First-principles data

formula; space group; system; functional; result
Hf2FeIr2CuGa2; P-4m2; neutral iron vacancy, cell size N_atoms = 32; PBEsol; "DOS near EF (about ±0.4 eV) 0.449 states/eV per atom; electron spin polarization in an energy window around EF 4.65 %; net spin magnetization integrated over the cell 0.239 μ_B; highest spin moment of any atom 0.189 μ_B"
MgTi4S8; R-3m; chlorine-on-sulfur substitution (3-fold site), substituted fraction x = 1/32; HSE06; DOS near EF (about ±0.4 eV) 0.314 states/eV per atom